First-principles data

Calculations on vacancy-compensated Lu-doped Pca2₁ HfO2, Lu on 6.25% of cation sites and vacancies on 1.56% of O sites ((001) film, equibiaxial strain -2%, one SQS realization, cell contents Hf30Lu2O63) with r2SCAN+rVV10 yield an average dynamical charge of Lu, Born (transverse) of 3.86 e, an average dynamical charge of Hf, Born (transverse) of 5.18 e and an average dynamical charge of O, Born (transverse) of -2.59 e.